AgCd2IO6 (space group R3, No. 146) / r²SCAN / me* 0.25 m_e